| Crystal | Space group | Method | Result |
|---|---|---|---|
| Ca2F8KLa | P4/mmm | r2SCAN | bulk modulus 76 GPa |
| Ca2BeSi2O7 | P-421m | a fit to the RPA's screening (on r2SCAN's bands) | inverse range of the screening 1.45 Å⁻¹ |
| Bi2In2Se5 | P3m1 | r2SCAN+rVV10 | bulk modulus 31 GPa |
| Cu3O2Rb | P-3m1 | TASK | calculated excess of the least direct gap over the band gap in TASK 0.06 eV |